## SiH3(NMe2) adsorbed on bare monoclinic HfO2(-111), coverage 0.76 per nm², intact
ωB97M-V//r²SCAN+rVV10 results
remark: not checked against measurements
adsorption energy E_ads (negative = exothermic): -1.90 eV

## Hf-substituted anatase TiO2 (3 Hf on Ti sites per 8 formula units), one SQS supercell relaxed to zero stress, P2 symmetry, parent anatase axes, a ≤ b
PBEsol results
remark: the same calculation in PBEsol on the r2SCAN+rVV10 structure missed its lab check
ε∞ along a: 5.72
ε∞ (E ∥ b): 5.72
ε∞ along c: 5.28

## InGaZnO4 (R3m) with W on 25% of the Ga sites (3.1×10²¹ cm⁻³), crystal with Ga and Zn in separate layers, periodic array of neutral dopants, at the undoped r2SCAN lattice, site symmetry m, no spin-orbit coupling
TASK on r²SCAN geometries results
remark: not checked against measurements; another form is close in energy, and other methods may prefer it; dopant states pin the Fermi level, so the carrier count is an estimate
conduction band velocity normalized to the undoped band's at the level one electron per dopant would reach (corrected for the dopant array's band folding): 0.97
retained spectral weight (unfolded conduction band, at the level for 1 electron/dopant): 86 %
W character of the CB (at EF for 1 e⁻ per dopant): 6.2 %
replaced-atom character of the undoped conduction band at the energy corresponding to a filling of one electron per dopant: 4.8 %

## InGaZnO4 glass, one He atom, most stable site in a single supercell, center 2.27 Å from the nearest unperturbed host atom, shortest guest–host distance d(He–Ga) = 2.31 Å
r²SCAN on r²SCAN+rVV10 geometries results
remark: not checked against measurements; a learned potential made the glass
solution energy (relative to the free gas, negative if bound): 0.26 eV

## adsorbate-free Ru (0001) facet, surface Ru atom (bonded to 9 Ru, and to 2 C of the adsorbate; 0.1 Å below the adsorbate-free surface's top heavy atom; one of 3 alike) beside the adsorbed product of the step C5H5* → C5H4* + H* (earlier: Cp is adsorbed alone), adsorbate coverage of 0.99 per nm²
PBEsol ΔSCF on r²SCAN+rVV10 geometries results
remark: its lab check passed, but had no case like this; the product may have lower forms
Ru 3d5/2 core-level binding energy (CLBE, Fermi-level reference, aligned to one measured peak): 279.81 eV
ruthenium 3d5/2 core-electron binding energy shift (ΔCEBE) from the same level in the substrate: -0.19 eV

## product complex of the gas-phase ligand exchange Ir(acac)(CO)2 + BH3 → IrH(CO)2 + BH2OC(CH3)(CHC(CH3)(O)), singlet; acac: acetylacetonate
ωB97M-V//ωB97X-D3(BJ) results
remark: not checked against measurements
298 K enthalpy referenced to the isolated reactants: -109.2 kJ mol⁻¹

## β-silicon nitride, platinum incorporated on the silicon sublattice, charge +1, spin 1/2, about Cs symmetry, nucleus: N with 2 Si at 1.72 to 1.74 Å and 1 Pt at 1.96 Å, 1.96 Å from the atom with the most spin, mean of 2 alike
r²SCAN on HSE06 geometries results
remark: in a test radical the isotropic part was over 25% off the all-electron value
a_iso(¹⁴N): 8.01 MHz
dipolar hyperfine coupling T of ¹⁴N (A∥ = A_iso + 2T): 8.31 MHz

## gaseous CrO2Cl(NH2)⁺, doublet, cation of: amidochlorodioxochromium
ωB97X-D3(BJ) results
angle subtended at Cr by two O atoms: 110 °

## ligand redistribution TiBr4(g) + BCl3(g) → TiBr3Cl(g) + BBrCl2(g)
r²SCAN-D4//ωB97X-D3(BJ) results
remark: not checked against measurements
enthalpy of the singlet transition state for step 1 of 2 relative to the separated reactants at 298 K: 38.7 kJ mol⁻¹

## OH-terminated amorphous SiO2 (4.1 OH nm⁻²), reaction OctSH → C8H17S* + H* (by S-H scission, opening one of the surface's Si-O bonds; OctSH = 1-octanethiol), 2.90 nm² periodic slab model
HSE06-D3(BJ)//r²SCAN+rVV10 results
remark: not checked against measurements; one patch of a glass that a learned potential made; the slab has a lower form
E(adsorbed products) − E(separated reactants), with the surface annealed: -0.41 eV

## scission of surface-bound CH3NH2 into surface-bound CH3 and NH2 on the Al/Ir termination of IrAl(110)
r²SCAN+rVV10//rev-vdW-DF2 results
remark: the same calculation in rev-vdW-DF2 missed its lab check
reaction barrier measured from the adsorbed reactant: 2.20 eV
saddle-point energy with respect to the gaseous reactant: 0.88 eV

## neutral Rh atom interacting with a neutral Os atom in vacuum, state: lowest found, energy reference: free atoms
scalar-relativistic Hartree-Fock results
remark: not checked against measurements; lacks spin-orbit coupling, which matters here
energy relative to the separated atoms at R = 1.1 Å: 147.4 eV
energy relative to the separated atoms at R = 1.2 Å: 89.86 eV
energy relative to the separated atoms at R = 1.3 Å: 54.91 eV
energy relative to the separated atoms at R = 1.4 Å: 33.80 eV
energy relative to the separated atoms at R = 1.5 Å: 21.24 eV
energy relative to the separated atoms at R = 1.6 Å: 13.96 eV

## gas-phase dissociation GaH3(PMe3) → GaH3 + PMe3
ωB97M-V//ωB97X-D3(BJ) results
remark: not checked against measurements
0 K bond dissociation energy: 0.96 eV

## Cu (copper) (Fm-3m), Ni-O pair (Ni on Cu's site and interstitial O), cell with 108 lattice sites, defect–defect distance 3.15 Å, 3 bridging host atoms, O 6-fold coordinated to Cu
RPBE on rescaled r²SCAN geometries results
remark: not checked against measurements
pair binding energy (positive when binding is favorable): -0.069 eV

## HCl-covered hydroxylated α-Al2O3(0001) (bridging OH 15.3 nm⁻², HCl 4.4 nm⁻²), in-plane supercell area: 1.37 nm2
r²SCAN+rVV10 results
VBM of the upper half of the slab vs. vacuum: -8.29 eV
E_LUMO − E_vac for the upper half of the slab: -1.98 eV

## gaseous Ta(NEtMe)3⁻, doublet, anion of: tris(ethylmethylamido)tantalum
ωB97X-D3(BJ) results
remark: the ion is at best metastable
shortest Ta–N bond length (central atom to ligand): 2.011 Å
longest Ta–N distance from the central atom to a ligand: 2.052 Å
smallest N–Ta–N valence angle: 104 °
largest nitrogen–tantalum–nitrogen bond angle: 138 °

## formation of Al(N(CH3)2)2* and I* from Al(N(CH3)2)2I* on the Al-terminated (001) facet of θ-phase CuAl2
optB88-vdW//rev-vdW-DF2 results
remark: the same calculation in rev-vdW-DF2 missed its lab check
reaction barrier measured from the adsorbed reactant: 0.68 eV
saddle-point energy with respect to the gaseous reactant: -2.26 eV

## Ag (elemental silver) (Fm-3m), free-standing 0.56 nm diameter [111] nanowire, periodic cell containing 10 atoms
r2SCAN results
fraction of bulk bonds broken in the ideal cut (bond cutoff 3.48 Å): 50 %
fraction of atoms with CN < CN_bulk in the ideal bulk-truncated structure: 100 %

## aqueous Ge(OH)2F-OGe(OH)3 + HCl reaction (Ge–O cleavage, GeO2 cluster model), explicit solvation by 3 extra waters, 1 molar etchant in preassociated form, associative channel
PBE0-D3(BJ)/SMD//B3LYP-D4 results
remark: this method missed its lab check
relative Gibbs energy of the pre-reactive complex (25 °C, separated reactants as zero): 3.4 kJ mol⁻¹
ΔG‡(TS1) vs. separated reactants (Ge–Cl formation, 25 °C): 9.7 kJ mol⁻¹
Gibbs free energy at 25 °C of adduct intermediate Int1 referenced to the infinitely separated reactants: 0.7 kJ mol⁻¹
Gibbs free energy of the second transition state (H transfer) relative to the separated reactants at 25 °C: 12.4 kJ mol⁻¹
Gibbs free energy change from the separated reactants to the second intermediate, an adduct, at 25 °C: 11.9 kJ mol⁻¹
Gibbs free energy change from the isolated reactants to transition state 3 (germanium–oxygen bond scission) at 25 °C: 28.8 kJ mol⁻¹

## the gas-phase reaction Mo(CO)5(OH2) → Mo(CO)4(OH2) + CO
ωB97M(2)//PBE0-D3(BJ) results
remark: this method missed its lab check
reaction enthalpy for bond cleavage at 298 K: 141.3 kJ mol⁻¹

## the gas-phase ligand exchange PtCl2(CO)2 + SiH2I2 → PtClI(CO)2 + SiH2ClI
transition-state theory with Eckart tunneling on PBE0-D3(BJ)//ωB97X-D3(BJ) results
remark: not checked against measurements
log₁₀[k∞(100 °C)/(cm³ molec⁻¹ s⁻¹)]: -24.6
log₁₀[k∞(200 °C)/(cm³ molec⁻¹ s⁻¹)]: -22.7
log₁₀[k∞(300 °C)/(cm³ molec⁻¹ s⁻¹)]: -21.4
log₁₀[k∞(400 °C)/(cm³ molec⁻¹ s⁻¹)]: -20.4

## the intermediate in the aqueous oxidation of the Si-C bond of Si(OSiH3)3-CH3 (a cluster model of a low-k organosilicate) by H2SO5, 3 further explicit waters, etchant at 1 mol/L, its parts already together, multistep oxidation; at this point: adduct
ωB97M-V/SMD//B3LYP-D4 results
WBI(Si–C_leaving): 0.80
intrinsic atomic orbital (IAO) charge on the Si center: 1.77 e
partial charge on the leaving carbon from intrinsic atomic orbital analysis: -0.91 e

## perovskite CaTiO3, (111) film at 0% biaxial strain, space group Pnma, pseudocubic axes a ≤ b ≤ c
LDA results
remark: the same calculation in r2SCAN+rVV10 missed its lab check; functionals disagree on whether it's polar; r2SCAN+rVV10 missed a lab check of how strain shifts anatase's soft mode
soft-mode frequency along the a axis: 100 1/cm
soft-mode frequency along the b axis: 82 1/cm
soft phonon frequency for polarization along c: 82 1/cm
fractional soft-mode contribution to ε_ion along a: 0.20
soft-mode fraction of the ionic dielectric tensor component ε_ion,bb: 0.58
relative contribution of the soft mode to the lattice dielectric constant along c: 0.58

## unsupported 4-cation-layer ZrO2 (112) slab cleaved from the tetragonal P42/nmc phase, 3.6 x 3.6 x 5.2 Å reference cell for hkl, uncovered surfaces
r²SCAN+rVV10 results
remark: not checked against measurements; the film left that phase as it relaxed, and what it became depends on the search
⟨dM–O⟩ for surface μ_3-O: 2.15 Å
avg. Bader charge of surface O (CN = 3): -1.31 e

## Cl interstitial in amorphous In2O3, EF = E_CBM, μ = ½E(Cl2)
HSE06 (relaxed in HSE06) results
remark: a learned potential made the glass; not checked against measurements
σ of the defect formation energy E^f over all sampled sites for q = -1: 0.45 eV

## bare Mo(110), bis(ethylbenzene)molybdenum adsorbed on a full inhibitor layer of bis(dimethylamino)dimethylsilane (bound by SiMe2(NMe2)2 → SiC6H17N2* + ½ H2; 2.0 per nm²), 1.54 nm² cell, gas at 10 Pa
transition-state theory on rev-vdW-DF2//r²SCAN+rVV10 results
remark: not checked against measurements; a structure isn't fully relaxed; with estimated vibrations
log₁₀ of the equilibrium fractional surface coverage of the undissociated molecule at 250 °C, reactions excluded: -8.3

## neutral Cl atom interacting with a neutral Rh atom in vacuum, minimum-energy electronic state among those found
scalar-relativistic r²SCAN results
energy of the HOMO with the atoms 0.6 Å apart: -5.90 eV
energy of the HOMO with the atoms 0.7 Å apart: -6.39 eV
energy of the HOMO with the atoms 0.8 Å apart: -5.50 eV
energy of the HOMO with the atoms 0.9 Å apart: -5.09 eV
energy of the HOMO with the atoms 1 Å apart: -5.02 eV
energy of the HOMO with the atoms 1.1 Å apart: -4.92 eV

## cubic dysprosia, lanthanum incorporated on the dysprosium sublattice, Wyckoff 8a site, 6-fold coordinated by O, mean neighbour distance 2.28 Å
r2SCAN results
remark: this charge state isn't settled
distance between La and its nearest neighbor O in the +1 charge state: 2.36 Å
La dopant offset from the lattice site at q = +1: 0.03 Å

## amorphous Ga2O3, one He atom, at one cell's bottleneck, in a ring of 5 Ga and 5 O atoms, centred 1.52 Å from the nearest atom of the undisturbed glass, closest contact He to O 1.98 Å
r²SCAN+rVV10 results
remark: not checked against measurements; a learned potential made the glass
energy barrier for permeation from the gas phase to the highest saddle point on the most favourable path through the glass: 1.80 eV
activation energy for diffusion, from the most stable site to the top of the easiest path through the glass: 1.70 eV
ZPE correction to the activation energy of permeation: 0.08 eV

## gas-phase ion-pair formation e⁻ + Hf(iPr)Cl3 → Hf(iPr)Cl2⁺ (rearranged) + Cl⁻ + e⁻
PBE0-D3(BJ)//ωB97X-D3(BJ) results
remark: not checked against measurements
0 K thermochemical threshold energy: 8.43 eV

## cubic rocksalt (B1) AlN with magnesium and tantalum substituting 16.7% and 8.33% of the cations, respectively, fully relaxed Al36Mg8Ta4N48 supercell, one special quasi-random structure
r²SCAN+rVV10 results
average Bader charge per Al atom: 2.54 e
average Bader charge per Ta atom: 2.64 e
average Bader charge per Mg atom: 1.71 e
average Bader charge per N atom: -2.41 e

## ligand substitution in aqueous medium ([TaO(OH)3(H2O)2] + C6H8O7 ⇄ [Ta(C6H6O7)(OH)3(H2O)] + 2 H2O), ligand, in any protonation state: citrate
r²SCAN-D4/SMD//B3LYP-D4 with no outer waters results
remark: not checked against measurements, and ωB97M-V/SMD's mean absolute error on binding constants is 8.1 log units
log10 equilibrium constant (25 °C): 13.1